Calculated properties

Compound	Symmetry	Functional	Result
Ba₃SrTi₄O₁₂	I4mm, #107	r2SCAN+rVV10	DOS effective mass of electrons mde 1.24 m₀; hole density-of-states effective mass 2.96 m₀; smallest splitting between the lowest and next conduction bands near the conduction band minimum 0.22 eV; m*e along the lightest axis 0.47 m₀; electron effective mass in the heaviest direction 10.64 m₀; absolute CBM offset between spin channels 0.00 eV
LaGeS3	P21/c	r2SCAN+rVV10, without spin-orbit coupling, at 300 K	DOS effective mass of electrons mde 1.55 m₀; hole density-of-states effective mass 1.17 m₀
HoVO₃	Pnma, #62	r2SCAN+rVV10	DOS effective mass of electrons mde 3.50 m₀; hole density-of-states effective mass 7.95 m₀; smallest splitting between the lowest and next conduction bands near the conduction band minimum 0.00 eV; m*e along the lightest axis 1.85 m₀; electron effective mass in the heaviest direction 2.26 m₀; absolute CBM offset between spin channels 0.93 eV
Rb₂AgBiCl₆ (rubidium silver bismuth chloride)	Fm3̄m, #225	r2SCAN	DOS effective mass of electrons mde 1.00 m₀; hole density-of-states effective mass 1.15 m₀; r2SCAN-calculated average mh* 0.45 m₀; smallest splitting between the lowest and next conduction bands near the conduction band minimum 1.73 eV; m*e along the lightest axis 0.40 m₀; electron effective mass in the heaviest direction 0.40 m₀